DFT results

compound	space group	functional	remark	ΔH_mix relative to InSb (P63mc) and InP (P63mc) [meV atom⁻¹]
In₄P₃Sb	Cm, no. 8	AM05	doubtful: it includes the strain energy of another functional's geometry	43.53